Computed values

At the r2SCAN+D3(BJ) level, the point defect Zr_{V} in 1T-VSe2 (P-3m1, No. 164) (1 in 9) (remark: not the ground state; doubtful) shows a N(E) within ~0.4 eV of EF of 0.626 states/eV per atom.

According to DFT-PBEsol, MnWN2 (P63/mmc) has a N(E) within ~0.4 eV of EF of 0.432 states/eV per atom, a DOS spin polarization near EF of -6.28 % and a maximum atom-resolved spin moment of 2.229 μ_B.

According to DFT-r2SCAN, the point defect Pb_{Hf} in trigonal Hf1 N6 Nb3 V2 (P3m1, No. 156) (1 in 4) has a N(E) within ~0.4 eV of EF of 0.324 states/eV per atom.

According to HSE12s, tetragonal Au1 Ga2 Se4 (P-42m, No. 111) has a N(E) within ~0.4 eV of EF of 0.391 states/eV per atom.

At the TM level, La5Zn2Sn (I4/mcm) shows a N(E) within ~0.4 eV of EF of 1.227 states/eV per atom.

According to optB88-vdW, the point defect N_{O} in tetragonal Ag1 O2 Sr1 (P4/mmm, No. 123) (1 in 16) has a N(E) within ~0.4 eV of EF of 0.301 states/eV per atom.

According to DFT-PBEsol, the point defect Cl_{O} in cubic Ca1 Cu6 O8 (Fm-3m, No. 225) (1 in 32) has a N(E) within ~0.4 eV of EF of 0.486 states/eV per atom.

According to DFT-HSE06, monoclinic Co3 Hf2 Si4 (P21/c, No. 14) has a N(E) within ~0.4 eV of EF of 0.333 states/eV per atom.

At the DFT-r2SCAN level, tetragonal Mg1 Sc1 Y2 (P4mm, No. 99) shows a N(E) within ~0.4 eV of EF of 1.338 states/eV per atom.

According to DFT-HSE06, Re substituting for Ti in TiS (P-6m2) (1 in 18) has a N(E) within ~0.4 eV of EF of 0.272 states/eV per atom.

At the DFT (LDA) level, the point defect Mn_{Si} in monoclinic Ge6 Si1 Sn1 (Cm, No. 8) (1 in 4) shows a N(E) within ~0.4 eV of EF of 0.139 states/eV per atom, a DOS spin polarization near EF of -3.80 %, a net spin magnetisation per cell of 3.422 μ_B and a maximum atom-resolved spin moment of 3.743 μ_B.

At the HISS level, hexagonal Al2 Hf6 Ru1 (P-62m, No. 189) shows a N(E) within ~0.4 eV of EF of 0.687 states/eV per atom.

According to WC, the point defect Ta_{Sc} in orthorhombic Ga1 Pt1 Sc1 (Pnma, No. 62) (1 in 8) has a N(E) within ~0.4 eV of EF of 0.521 states/eV per atom.

At the r2SCAN+SOC level, a neutral Ba interstitial in Ba3Pt7Pd2 (C2/m) (36-atom cell) shows a N(E) within ~0.4 eV of EF of 0.482 states/eV per atom.

At the DFT-r2SCAN level, the point defect Pt_{Ir} in L12 TaIr3 (1 in 24) shows a N(E) within ~0.4 eV of EF of 0.338 states/eV per atom.

According to SOGGA11, a neutral Sn vacancy in Mn2AgSnSe4 (I-42m) (32-atom cell) has a N(E) within ~0.4 eV of EF of 0.106 states/eV per atom, a net spin magnetisation per cell of 0.000 μ_B and a maximum atom-resolved spin moment of 4.024 μ_B.

At the SG4 level, TiIrRhGa (I-4m2) shows a N(E) within ~0.4 eV of EF of 0.296 states/eV per atom.

According to DFT-r2SCAN, monoclinic Au3 Ca1 Sn3 (P21/m, No. 11) has a N(E) within ~0.4 eV of EF of 0.377 states/eV per atom.

At the r2SCAN+SOC level, the point defect Vac_{W}[0] (site 3 of 3) in orthorhombic Mo2 Ta1 W5 (Pbam, No. 55) (32-atom cell) shows a N(E) within ~0.4 eV of EF of 0.470 states/eV per atom.

At the DFT-HSE06 level, orthorhombic Ga1 Pd2 Y1 (Pnma, No. 62) shows a N(E) within ~0.4 eV of EF of 0.423 states/eV per atom.

According to DFT (LDA), a neutral Al vacancy in Y2ZnAl (Fm-3m) (32-atom cell) has a N(E) within ~0.4 eV of EF of 0.801 states/eV per atom.

According to HISS, the point defect Vac_{La}[0] (site 1 of 2) in hexagonal La2 Pd1 Sb2 (P63mc, No. 186) (40-atom cell) has a N(E) within ~0.4 eV of EF of 0.254 states/eV per atom.

At the DFT-HSE06 level, the point defect B_{i}[0] in tetragonal Ag1 Ru1 Sc1 Y1 (P4mm, No. 99) (32-atom cell) shows a N(E) within ~0.4 eV of EF of 0.451 states/eV per atom.

According to DFT-r2SCAN, hexagonal Co1 Sn2 Zr6 (P-62m, No. 189) has a N(E) within ~0.4 eV of EF of 0.969 states/eV per atom.